TiP-type HfP (P63/mmc), holes / r2SCAN + spin-orbit coupling (remark: The undoped crystal's own electrons and holes change the coefficient by 10 μV/K or more up to 10²¹ per cm³ at 300 K, up to 10²¹ at 600 K and up to 10²¹ at 900 K, and the second set's often at heavier doping and lower temperature too. Those values, of which some even have their sign reversed, hang on the overlap, and on giving electrons and holes the same relaxation time. r2SCAN can close a real gap) / Seebeck coefficient at 600 K (doping 1e+18 per cm³): -25 μV/K / Seebeck coefficient at 600 K (doping 1e+19 per cm³): -25 μV/K / Seebeck coefficient at 600 K (doping 1e+20 per cm³): -25 μV/K / Seebeck coefficient at 600 K (doping 1e+21 per cm³): -13 μV/K
tetragonal Cl4KTl (I4_1/a), electron transport / HSE06 + spin-orbit coupling / Seebeck coefficient at 600 K (doping 1e+18 per cm³): -534 μV/K / Seebeck coefficient at 600 K (doping 1e+19 per cm³): -338 μV/K / Seebeck coefficient at 600 K (doping 1e+20 per cm³): -159 μV/K / Seebeck coefficient at 600 K (doping 1e+21 per cm³): -58 μV/K
hexagonal MoN2Zn (P6_3/mmc), mobile holes (h⁺) / r2SCAN + spin-orbit coupling (remark: The undoped crystal's own electrons and holes change the coefficient by 10 μV/K or more up to 10¹⁹ per cm³ at 600 K and up to 10¹⁹ at 900 K, and the second set's often at heavier doping and lower temperature too. Those values, of which some even have their sign reversed, hang on the gap, and on giving electrons and holes the same relaxation time. r2SCAN usually makes a gap too narrow. HSE06 gives these bands a gap of 0.98 eV) / Seebeck coefficient at 600 K (doping 1e+18 per cm³): 105 μV/K / Seebeck coefficient at 600 K (doping 1e+19 per cm³): 340 μV/K / Seebeck coefficient at 600 K (doping 1e+20 per cm³): 173 μV/K / Seebeck coefficient at 600 K (doping 1e+21 per cm³): 48 μV/K
rhombohedral AgO3Ta (R3c), electron transport / r2SCAN + spin-orbit coupling / Seebeck coefficient at 600 K (doping 1e+18 per cm³): -694 μV/K / Seebeck coefficient at 600 K (doping 1e+19 per cm³): -496 μV/K / Seebeck coefficient at 600 K (doping 1e+20 per cm³): -301 μV/K / Seebeck coefficient at 600 K (doping 1e+21 per cm³): -121 μV/K